Task: estimate the DFT (PBEsol) result for Pd2HgZn in I4/mmm.
Answer: net magnetic moment μ 0.00 μB/atom

Task: estimate the r2SCAN meta-GGA result for V₃OsSi₄ in R3.
Answer: theoretical energy band gap 0.00 eV

Task: estimate the r2SCAN meta-GGA result for AcNiGe3 in I4mm.
Answer: theoretical energy band gap 0.00 eV

Task: estimate the r²SCAN+rVV10 with independent particles and G0W0's gap result for BaNb₂Te₄ in Pmm2 (remark: on G0W0's gap).
Answer: maximum theoretical power conversion efficiency (PCE) of a solar absorber layer 500 nm thick 10.8 %